compound & symmetry & theory & remark & energy of mixing from CaMgGe and CaMgSi in the P4/nmm structure [meV/atom] \\
\hline
Ca4Mg4Si3Ge & I4mm & MS0 & doubtful: it includes the strain energy of another functional's geometry & 0.463 \\